Simulation summary

Task: estimate the ωB97M-V//ωB97X-D3(BJ) result for the gas-phase dissociation Ti(allyl)Cl3⁺ (rearranged) → TiCl3⁺ + allyl (remark: not checked against measurements).
Answer: reaction energy for dissociation at 0 K 2.33 eV